{"formula": "NbMoCu3Al3", "sg": "Pmm2", "case": "uniaxial strain ∥ [001]: +1.2%", "xc": "GGA-PBEsol", "volume per atom [Å³/atom]": 14.1}
{"formula": "Fe3NiSi4", "sg": "R3", "case": "at 7.5 GPa", "xc": "GGA-PBEsol", "D(E) averaged from about 0.2 eV below to about 0.2 eV above E_F [states/eV per atom]": 0.505, "spin polarization ratio near the Fermi energy [%]": -51.38, "highest spin moment of any atom [μB]": 0.631, "MAE per atom (> 0 for easy axis) [meV atom⁻¹]": -0.015, "magnetocrystalline anisotropy constant K (K > 0 for an easy axis) [MJ/m³]": -0.230, "atomic orbital magnetic moment (most magnetic element) [μB]": 0.015}
{"formula": "NbCoSe2", "sg": "P-4m2", "xc": "vdW-DF-cx", "net magnetic moment μ [μB/atom]": 0.06}
{"formula": "C2H4S2", "sg": "Pna21", "case": "+2.25% shear strain between [010] and [100]", "xc": "DFT-LDA", "remark": "doubtful: the cell may not be fully relaxed", "average electron effective mass [m_0]": 2.35}
{"formula": "W3Mo2N5", "sg": "Cm", "case": "-1% biaxial strain in the (001) plane", "xc": "GGA-PBEsol", "calculated band gap E_g [eV]": 0.00}
{"formula": "Al6P4SbAs", "sg": "C222", "xc": "GGA-PBEsol", "E_f [eV per atom]": -0.44}
{"formula": "TaNbCo4", "sg": "P63mc", "case": "ferromagnetic configuration", "xc": "BEEF-vdW", "net magnetic moment μ [μB/atom]": 0.41}
{"formula": "Al5SiS4", "sg": "I4/m", "case": "at 4 GPa", "xc": "HSE06 hybrid DFT", "calculated band gap E_g [eV]": 0.00}